DFT results

Task: estimate the r2SCAN+rVV10 result for an S atom (bonded to H and C, and to 2 Rh of the surface) of intact adsorbed MeSH on bare Rh(111) (coverage 1.01 per nm²) (remark: at best metastable, as a reacted form is lower).
Answer: length of the S–H bond 1.36 Å, length of the S–C bond 1.82 Å, distance from adsorbate S to the bonded surface Rh atom 2.24 Å and height above the topmost non-hydrogen atom of the adsorbate-free surface 1.9 Å